Computed values

According to PBEsol on HSE06 geometries, Ir on Al's site in wurtzite AlN [P63mc] (charge -1, spin 3/2, about C3v symmetry, nucleus: Al with 4 N at 1.84 to 1.91 Å, 3.01 Å from the atom with the most spin, mean of 3 alike) has a ²⁷Al quadrupolar coupling constant of -4.43 MHz and a net spin within the atom's Voronoi cell of 0.016 electrons.
At the r2SCAN on HSE06 geometries level, a lanthanum atom occupying an aluminum lattice site paired with a lanthanum atom occupying an aluminum lattice site in alpha-Al2O3 (charge -1, spin 1/2, about C1 symmetry, nucleus: Al with 6 O at 1.79 to 2.08 Å, 2.98 Å from the atom with the most spin) shows a ²⁷Al quadrupolar coupling constant of 5.86 MHz and a net spin within the atom's Voronoi cell of 0.036 electrons.